{"compound": "LiCoPO4", "space_group": "I-4", "system": "neutral interstitial H atom (H_i), supercell size: 35 atoms", "method": "DFT-PBEsol", "net spin magnetic moment per cell [μB]": 14, "largest local spin magnetic moment μ_spin [μB]": 2.490}
{"compound": "NaSrIn3P4", "space_group": "P-43m", "system": "neutral In-on-Sr antisite (In_Sr), supercell size: 36 atoms", "method": "DFT-PBE", "mean radial displacement of the defect's first coordination shell (positive outward) [Å]": -0.255, "largest displacement of a host atom [Å]": 0.255}